With HSE06, we obtain for the (010) surface of Fe(TeO3)F (P21/c) (ending in F (out of O2F) over half a plane of Fe, Te, O, O2F, 2 O (out of O2F) and O, from the bulk band edges) an IP of 8.4 eV.

With r²SCAN, we obtain for a random mixed crystal of Cr0.778Nb0.222Si2 (P6_222, No. 180) an average nearest-neighbor distance d(Nb–Si) of 2.59 Å and an average nearest-neighbor distance d(Cr–Si) of 2.54 Å.

Calculations on the (C_O + Mg_Zr) complex in monoclinic zirconia (P2_1/c, No. 14) with HSE06 (remark: the host may rearrange around C_O–Mg_Zr(+6); C_O–Mg_Zr(+6) may not be converged; C_O(+6) may not be converged) yield a binding energy E_b (C_O•••••• + Mg_Zr× -> (C_O-Mg_Zr)••••••, energy cost of separating the pair) of 1.64 eV.

With r²SCAN, we obtain for a dilute Sb impurity in face-centered cubic aluminum (remark: it replaces Al) a dissolution energy from the elemental solute of 1.33 eV, a dissolution enthalpy under solute-saturated conditions of 1.87 eV, a solute misfit volume of 12.1 Å³ per solute atom and a maximum binding energy between the solute and a neighbouring vacancy of 0.37 eV.

With r²SCAN, we obtain for Bi and Gd on each other's sites in Gd2BiO2 (I4/mmm) (charge: 0) a defect formation energy E_form of a closely spaced antisite pair of 7.41 eV.

Calculations on S_O in C4H2Cl2N4O2 (C2/c, No. 15) (site 8f at 0.02 0.16 0.08) with r²SCAN+rVV10 with HSE06 band edges (remark: further charges may be stable) yield a (+/0) CTL above the VBM of 0.16 eV and a (+/0) CTL below the CBM of 3.34 eV.

Calculations on a (0001) slab of trivanadium tetrasulfide (V3S4) (P6_3/m, No. 176) (V3S4-terminated, with V3S4 beneath) with r²SCAN yield a local magnetic moment of the topmost V atoms of 1.48 Bohr magnetons.

Calculations on the antiperovskite Fe3RhN(110) surface (Pm-3m, No. 221) (FeRhN-terminated, with 2 Fe beneath and, on the other side, terminated by 2 Fe, with FeRhN beneath) with r²SCAN yield an average surface energy of 2.11 J m⁻² and an average tensile surface stress (τ_11 + τ_22)/2 of -0.3 N/m.

Calculations on the skutterudite rhodium triphosphide(100) surface (P-terminated, with P and Rh beneath) with r²SCAN yield a work function of 5.5 eV.

With HSE06, we obtain for a random alloy of Cu2HgGe0.867Sn0.133S4 (I-42m) a theoretical band gap of 1.0 eV.

Calculations on the SrZnCr2O8(10-14) surface (R-3, No. 148) (O-terminated, with O, O, O and SrZnCr2 beneath) with r²SCAN yield a filled surface-state level above E_v of 0.29 eV and an average surface stress (f_xx + f_yy)/2 (positive in tension) of 0.4 N/m.

Calculations on Va_Se in CdBe2Se3 (Fdd2, No. 43) (site 16b at 0.0 0.26 0.14) with r²SCAN with HSE06 band edges (remark: further charges may be stable) yield a (2+/0) CTL above the VBM of 1.31 eV, a (2+/0) CTL below the CBM of 2.03 eV, a (0/−) CTL above the VBM of 2.73 eV, a (0/−) CTL below the CBM of 0.61 eV, a (−/2−) CTL above the VBM of 3.18 eV and a (−/2−) CTL below the CBM of 0.16 eV.